Simulation summary

formula & symmetry & case & theory & disordering temperature by a learned potential's cluster expansion [K] & temperature of full disorder by a learned potential's cluster expansion [K] & share of antisites at 1000 K by a learned potential's cluster expansion [%] & ordering energy by a learned potential's cluster expansion [meV per atom] \\
\hline
Cu6ZnGe & P-6m2 & pair: Cu Ge & PET-MAD, in a cluster expansion on structures that the potential relaxed and DFT didn't & 880 & 2480 & 44.6 & 35 \\